First-principles data

r²SCAN predicts that the 10 O atoms (those within 4 Å of the defect) at an O vacancy holding one H (charge -1; as H on metal; the missing O was bonded to 2 In and 1 Zn; nearest metals In at 2.1 Å, In at 2.1 Å, Zn at 2.2 Å, Zn at 2.7 Å and Zn at 3.6 Å) in reduced-density amorphous InGaZnO<sub>4</sub> (ρ = 4.75 g cm⁻³) (remark: not checked against measurements; a learned potential made the glass; metals trap two of the electrons, and in HSE06 such forms are almost never as stable as charge +1; without the cell's charged background, about 0.2 eV higher per unit of positive charge) has an initial-state ⟨E<sub>B</sub>(defect) − E<sub>B</sub>(no defect)⟩ for the O 1s level of the same atoms of -0.17 eV.